## rhombohedral Ag₆Mg₈Sn (101̄1) surface in #148, thickness t = 12.8 Å
HSE06 results
remark: doubtful: it includes the strain energy of another functional's geometry
surface energy γ: 0.88 J/m²

## cubic Al₂CuRu (1 1 0) surface in #225, thickness t = 8.4 Å
PBEsol results
surface energy γ: 1.61 J/m²

## Cd5STe4 in Cm, (010) surface, 6.8 Å film
r2SCAN results
surface energy γ: 0.30 J/m²

## RuCoNi2 in R-3m, (11-20) surface, 7.6 Å film
optB86b-vdW results
remark: doubtful: it includes the strain energy of another functional's geometry
surface energy γ: 2.74 J/m²

## AgBr3 in R-3m, (11-20) surface, 8.4 Å film
PBEsol results
surface energy γ: 0.07 J/m²

## In3AsSSe2 in Pmn21, (100) surface, 4.1 Å film
HSE06 results
surface energy γ: 0.31 J/m²

## tetragonal Mn₄NbP₂ (0 0 1) surface in #136, thickness t = 9.0 Å
PET-OMat-S (machine-learned potential) results
surface energy γ: 2.39 J/m²

## Y3CoAl3Sn2 in P-62m, (10-10) surface, 6.2 Å film
LDA results
remark: doubtful: it includes the strain energy of another functional's geometry
surface energy γ: 1.31 J/m²

## hexagonal AlCNbZr (112̄0) surface in #187, thickness t = 7.9 Å
SevenNet-l3i5 (machine-learned potential) results
surface energy γ: 1.84 J/m²

## monoclinic CrW₅ (1 1 0) surface in #12, thickness t = 8.9 Å
MACE-MPA-0 (machine-learned potential) results
surface energy γ: 3.64 J/m²

## rhombohedral AgTe₆Ti₃ (112̄0) surface in #148, thickness t = 9.8 Å
HSE12s results
remark: doubtful: it includes the strain energy of another functional's geometry
surface energy γ: 0.34 J/m²

## rhombohedral potassium hexafluoroplatinate(V) in #148, (112̄0) surface, thickness t = 11.2 Å
PBEsol results
surface energy γ: 0.09 J/m²

## Heusler AlTiZr₂ (1 1 0) surface, thickness t = 4.8 Å
r2SCAN+SOC results
surface energy γ: 1.66 J/m²

## orthorhombic Au₅Cu₆Zn (0 0 1) surface in #71, thickness t = 17.7 Å
PET-OMAD-S (machine-learned potential) results
surface energy γ: 1.35 J/m²

## V4Fe5Al in P4/mmm, (110) surface, 6.0 Å film
PBEsol results
surface energy γ: 2.75 J/m²

## Ca3STe2 in P-3m1, (11-20) surface, 4.3 Å film
HSE06 results
surface energy γ: 0.53 J/m²

## trigonal HgS₂SeZn₂ (112̄0) surface in #156, thickness t = 7.9 Å
r2SCAN+SOC results
remark: doubtful: it includes the strain energy of another functional's geometry
surface energy γ: 0.34 J/m²

## trigonal Au₂BaLaSn₂ (112̄0) surface in #164, thickness t = 9.6 Å
vdW-DF-C09 results
remark: doubtful: it includes the strain energy of another functional's geometry
surface energy γ: 1.08 J/m²

## orthorhombic Rh₃V₂ (1 1 0) surface in #71, thickness t = 8.6 Å
PBEsol results
surface energy γ: 2.44 J/m²

## TiTa4Nb5 in P4/mmm, (110) surface, 9.3 Å film
PET-OMat-S (machine-learned potential) results
surface energy γ: 1.97 J/m²

## UIrSi3 in I4mm, (100) surface, 4.1 Å film
r2SCAN results
remark: doubtful
surface energy γ: 1.47 J/m²

## rhombohedral AlBaPdZn (112̄0) surface in #160, thickness t = 6.5 Å
PBEsol results
surface energy γ: 0.82 J/m²

## monoclinic Ag₂Ba₃Zn₄ (0 0 1) surface in #12, thickness t = 8.9 Å
PBEsol results
surface energy γ: 0.54 J/m²

## tetragonal AsCr₃N (1 0 0) surface in #140, thickness t = 7.9 Å
r2SCAN+rVV10 results
remark: doubtful: the cells may be in different spin or electronic states, so their differences needn't come from the stated change
surface energy γ: 0.88 J/m²

## orthorhombic Cu₂S₂SeSi (0 1 0) surface in #44, thickness t = 11.0 Å
HSE06 results
surface energy γ: 0.26 J/m²

## orthorhombic As₂Ca₂Cd (1 1 0) surface in #36, thickness t = 12.4 Å
r2SCAN+SOC results
remark: doubtful: it includes the strain energy of another functional's geometry
surface energy γ: 0.99 J/m²

## orthorhombic GeTi₃ (0 0 1) surface in #63, thickness t = 9.1 Å
PBEsol results
surface energy γ: 2.04 J/m²

## MoSi2-type AlAu₂ (1 0 0) surface, thickness t = 10.0 Å
r2SCAN results
surface energy γ: 1.28 J/m²

## tetragonal Ge₂PdZr₂ (1 0 0) surface in #127, thickness t = 9.9 Å
r2SCAN results
surface energy γ: 1.86 J/m²

## tetragonal FeTa₅ (1 1 0) surface in #123, thickness t = 4.5 Å
SevenNet-l3i5 (machine-learned potential) results
surface energy γ: 1.72 J/m²

## monoclinic K₂S₄SrZn₂ (0 1 0) surface in #12, thickness t = 4.0 Å
PET-OMat-S (machine-learned potential) results
surface energy γ: 0.29 J/m²

## rhombohedral C₄VWZr₂ (112̄0) surface in #160, thickness t = 4.7 Å
PBEsol results
surface energy γ: 3.21 J/m²